PdAg<sub>2</sub>Au<sub>2</sub> [Pmmn], 2:2 superlattice
functional: DFT (r2SCAN)
average distance from Ag to its 12 nearest neighbors: 2.876 Å